| formula | symmetry | system | theory | remark | result |
|---|---|---|---|---|---|
| OH-terminated amorphous SiO₂ (4.1 OH nm⁻²) | - | reaction O-H* + InMe3 → O-InMe2* + CH4 (InMe3 = trimethylindium) at a full inhibitor layer of (dimethylamino)trimethylsilane (bound by SiMe3(NMe2) + H* → SiC3H9* + C2H7N; 2.8 per nm²), 1.45 nm² cell, gas at 10 Pa | transition-state theory on rev-vdW-DF2//r2SCAN+rVV10 | not checked against measurements; one patch of a glass that a learned potential made; the slab has a lower form; with estimated vibrations | base-10 logarithm of the per-site net rate in s⁻¹ at 150 °C, assuming no competing reactions -13.5; base-10 logarithm of the per-site net rate in s⁻¹ at 250 °C, assuming no competing reactions -11.4; base-10 logarithm of the per-site net rate in s⁻¹ at 350 °C, assuming no competing reactions -10.0 |
| Pt(PF₃)₂* → Pt(PF₃)* + PF₃* on Si-terminated PtSi(011) (b < a < c) | - | - | r2SCAN+rVV10//rev-vdW-DF2 | the same calculation in rev-vdW-DF2 missed its lab check | transition-state energy relative to the adsorbed reactant 1.08 eV |
| dissociative attachment process e + Mo(O)H → H⁻ + MoO in the gas phase | - | - | CCSD(T)//ωB97X-D3(BJ) | not checked against measurements; some of this molecule's thresholds have a large triples correction | 0 K thermochemical threshold energy 2.25 eV |
| MoCp(CO)(NO) adsorbed on Mo(110) precovered with 11.4 O per nm² | - | 1.75 nm² cell | rev-vdW-DF2 | the layer rearranges into a higher form than its reference, and a lower one may exist; the layer has a lower arrangement that the search missed | net QTAIM charge on the adsorbate -0.93 e; adsorbate-induced work function change -0.77 eV; highest adsorbate normal-mode frequency (harmonic approximation) 3156 cm⁻¹ |
| amorphous indium-zinc oxide (1:1 In:Zn) | - | O atom (bonded to 2 In and 2 Zn; 3.18 Å from the defect) at an O vacancy (charge +2; the missing O was bonded to 1 In and 3 Zn; nearest metals Zn at 1.9 Å, In at 2.1 Å, Zn at 2.2 Å, Zn at 3.1 Å and Zn at 3.2 Å) | r²SCAN | such values missed their lab check; a learned potential made the glass | ¹⁷O quadrupolar coupling constant C_Q 2.35 MHz; quadrupolar asymmetry 0.23 |
| Σ3 (778̄)//(1̄1̄4) asymmetric tilt boundary about [11̄0] in body-centered cubic tungsten | - | - | r2SCAN + Landauer transport | this method missed its lab check; may not be converged | Sharvin-corrected specific resistance 1.16 fΩ m²; mean electron reflectance with the (778̄) grain as the incident side 49.1 %; mean electron reflectance with the (1̄1̄4) grain as the incident side 50.7 %; conductance per area from the Landauer formula 0.4287 ×10¹⁵ S/m² |
| CF₄ adsorbed on Si(100)-(2×1) with one NH₂ and one H per dimer, all NH₂ on the same side of the row | - | coverage 0.85 per nm², intact | r2SCAN+rVV10 | - | net atoms-in-molecules (Bader) charge on the adsorbate -0.03 e; adsorption-induced change in vacuum level, ΔE_vac 0.03 eV |
| Pca21-phase ZrO₂ doped with 3.12% Ga and 3.12% Sc (cation-site basis) and containing 1.56% compensating O vacancies (O-site basis) | - | stress-free, one quasi-random Zr30GaScO63 cell, uniform polarization reversal with the polar and spacer layers swapping roles | r2SCAN+rVV10 | - | transition-state cell volume normalized per cation site 33.89 Å³; calculated energy band gap (at the transition state) 4.10 eV |
| amorphous mixed oxide of indium, gallium and zinc in the atomic proportions 1:1:2 | - | Zn atom (neighbours O at 1.87, 1.91 and 1.97 Å; nearest metal Ga at 3.05 Å; 2.57 Å from the defect) at an O vacancy (charge +1; the missing O was bonded to 2 Ga and 1 Zn; nearest metals Ga at 1.9 Å, Zn at 2.6 Å, Ga at 2.9 Å, Zn at 3.1 Å and Zn at 3.2 Å) | r²SCAN | a learned potential made the glass; this form is never the stable one in HSE06 | Ns↑ − Ns↓ in the atom's PAW sphere 0.004 electrons; p contribution to the atom's net spin in its projector augmented-wave (PAW) sphere 0.007 electrons; d-projected spin population within the atomic PAW sphere 0.007 electrons |
| Nb2PdS6 | C2/m | r2SCAN structure, axes b < c < a | LAK + Boltzmann transport with a constant mean free path | the same calculation in r2SCAN missed its lab check; without dispersion, so weakly bound layers or chains may lie too far apart; its Fermi surface is small, so slight doping could change this greatly; it has a gap, or nearly one, in some functional, so may be no metal; the mean Hall coefficient's sign depends on the scattering that is assumed; so anisotropic that a polycrystal's value can lie far from the mean; numerically unsure, as it hardly conducts in one direction | direction-averaged initial slope dρ_H/dB of the ordinary Hall resistivity at 295 K (negative if electron-like) 145 ×10⁻¹⁰ m³/C |
| amorphous In-Ga-Zn oxide (In:Ga:Zn = 2:2:1) | - | Ga atom (bonded to 4 O; 2.50 Å from the defect) at interstitial H (charge -1; as H on metal; nearest metals Zn at 1.8 Å, In at 1.8 Å, Ga at 2.5 Å, Ga at 3.1 Å and In at 3.2 Å) | r²SCAN | not checked against measurements; a learned potential made the glass; usually not the lowest form at this charge; without the cell's charged background, about 0.2 eV higher per unit of positive charge; with the core hole its sign may differ | initial-state Ga 1s binding energy relative to the average for gallium in the defect-free film -0.04 eV; initial-state contribution to the Ga 1s binding energy shift, referenced to the same atom with no defect present -0.19 eV |
| bare Mo(110) versus amorphous Si₃N₄ with 4.3 NH₂ and 4.3 NH per nm² | - | initial uptake of bis(acetylacetonato)dioxomolybdenum after the inhibitor aniline (100 Pa; a full layer wherever it stays), precursor at 10 Pa | transition-state theory on r2SCAN+rVV10 (no better than guessing on published processes) | this method missed its lab check on sticking probabilities; first steps on ideal surfaces, not a film's selectivity; one patch of a glass that a learned potential made; the slab has a lower form; this approach missed its lab check on selectivity; uptake on Mo(110) is rough; uptake on Si3N4 may be too low | log10 of the uptake selectivity for Mo(110) over Si₃N₄ (ratio of rates) at 150 °C -3.8; log10 of the uptake selectivity for Mo(110) over Si₃N₄ (ratio of rates) at 250 °C -3.7 |
| CH3Cl adsorbed on hydroxylated α-Al2O3(0001), with 15.3 bridging OH per nm² | - | coverage 0.73 per nm², intact | HSE06-D3//r2SCAN+rVV10 | not checked against measurements | energy of adsorption, negative when adsorption is favorable -0.42 eV |
| organosilicate glass (SiCOH) with CH3/Si = 1/3 (Si₃₀C₁₀O₅₅H₃₀ model) | - | one CH4 molecule, at one cell's bottleneck, centred 1.74 Å from the nearest atom of the undisturbed glass, closest contact H to H 2.02 Å, at the transition state | r2SCAN+rVV10 | the glass is a bond-switching model | guest harm. vib. freq. (highest, glass fixed) 3160 cm⁻¹; 2nd highest harmonic frequency from the guest-only partial Hessian 3150 cm⁻¹; harmonic vibrational frequency of the guest's 3rd highest mode with the glass atoms frozen 3130 cm⁻¹; 4th highest harmonic vibrational wavenumber of the guest in the rigid glass 3020 cm⁻¹; 5th highest harmonic vibrational wavenumber of the guest in the rigid glass 1550 cm⁻¹; 6th highest harmonic vibrational wavenumber of the guest in the rigid glass 1550 cm⁻¹ |
| free-standing (101) slab of polar orthorhombic (Pca21) HfO₂ with 6 cation layers | - | polar axis c, with 1 × (F⁻ added on the positive face and O replaced by F on the negative face) per 36 Å² cell | r2SCAN+rVV10 | not checked against measurements; the k-mesh can miss a band edge | electron affinity E_vac − EC (bulk EC, surface with positive bound polarization charge) 2.42 eV; bulk-referenced electron affinity (negative polarization face) 2.83 eV |
| free-standing (100) slab of polar orthorhombic (Pca21) Hf₀.₅Zr₀.₅O₂ with 6 cation layers | - | polar axis c, Hf and Zr in alternate planes, 1×2 cell, bare, doped with 2 La for Hf and 1 O vacancy per 51 Å² cell, dopants in the middle layers | r2SCAN+rVV10 | not checked against measurements; the doped film is only metastable | average effective coordination number (ECN) of lanthanum atoms 6.0; mean La bond distance 2.382 Å; average Bader charge of La 2.11 e; La–La NN distance 3.49 Å; minimum La–oxygen vacancy separation 2.03 Å; mean per-bond change in bond vector at large distances from the dopants 0.13 Å |
| gas-phase dissociative electron attachment e⁻ + MoCl(NCMe) → Mo(NCMe)⁻ + Cl | - | NCMe: acetonitrile | PBE0-D3(BJ)//ωB97X-D3(BJ) | not checked against measurements; a ground state's spin is unsure | 0 K thermochemical threshold energy 3.85 eV |
| Sn(NMe2)4 adsorbed on bare MgO(100) | - | coverage 0.71 per nm², intact | RPBE-D3//r2SCAN+rVV10 | not checked against measurements | energy of adsorption, negative when adsorption is favorable -2.12 eV |
| InGaZnO₄:Nb (R3m, 11.1% substitution on the Ga site, [Nb] = 1.4×10²¹ cm⁻³) | - | crystal with Ga and Zn in separate layers, periodic array of neutral dopants, at the undoped r2SCAN lattice, site symmetry m, no spin-orbit coupling | HSE06 on r2SCAN geometries | not checked against measurements; another form is close in energy, and other methods may prefer it | rigid-band Fermi level above the CBM of the pristine host at the same electron density 1.329 eV; D(EF) for rigid bands of the pure host at matched electron density 2e+21 per eV per cm³ |
| amorphous indium-gallium oxide (1:1 In:Ga) | - | In atom (neighbours O at 2.08, 2.10, 2.13 and 2.33 Å; nearest metal Ga at 3.05 Å; 1.89 Å from the defect) with the most spin in its sphere at an O vacancy (charge +1; the missing O was bonded to 1 In and 2 Ga; nearest metals Ga at 1.7 Å, In at 1.9 Å, Ga at 2.6 Å, Ga at 3.3 Å and In at 3.4 Å) | LAK on r2SCAN geometries | a learned potential made the glass; this form is never the stable one in HSE06 | Ns↑ − Ns↓ in the atom's PAW sphere 0.071 electrons; p contribution to the atom's net spin in its projector augmented-wave (PAW) sphere 0.090 electrons; d-projected spin population within the atomic PAW sphere 0.007 electrons |
| β-Si₃N₄ (0001) with surface densities of 6.0 nm⁻² for NH₂ and 6.0 nm⁻² for NH | - | Hf atom (bonded to 4 Br, and to N of the surface) of intact adsorbed HfBr4, coverage 0.67 per nm² | r2SCAN ΔSCF on r2SCAN+rVV10 geometries | not checked against measurements; less sure for a transition metal in a compound | initial-state contribution to the Hf 4f7/2 core-level shift relative to Hf bonded to 4 Br in gas-phase HfBr₄ -1.51 eV |
| oxidation of the Si–H bond in the silicon cluster model Si(SiH₃)₂F–H by HO₂⁻ in aqueous solution | - | 3 further explicit waters, etchant at 1 mol/L, multistep oxidation | ωB97M-V/SMD//B3LYP-D4 | this method missed its lab check; probably too high, as this functional overestimates saddles with a long O-O bond | ΔG‡ of TS2 for H transfer with O–H formation, Si–H cleavage and O–O cleavage at 25 °C, measured from the separated reactants 39.3 kJ/mol |
| fragmentation of adsorbed Al(C₂H₅)₃ into Al(C₂H₅)₂ and C₂H₅ adspecies on Al-terminated Al₃Ti(110) | - | - | rev-vdW-DF2 | this method missed its lab check; it probably has a faster way to split; no saddle, as the path falls straight to the products; a reactant or product has no intact minimum; further bonds break past the saddle | maximum energy along the proposed reaction path, relative to the gas-phase reactant -1.11 eV |
| 5-layer stack of BN in Ab Bc Ab Bc Cb stacking | - | sites lettered from the bottom, anions in capitals | LDA | not checked against measurements | interlayer distance between the facing atomic planes of layers 1 and 2 from the bottom 3.227 Å; interlayer distance between the facing atomic planes of layers 2 and 3 from the bottom 3.228 Å; interlayer distance between the facing atomic planes of layers 3 and 4 from the bottom 3.230 Å; interlayer distance between the facing atomic planes of layers 4 and 5 from the bottom 3.254 Å |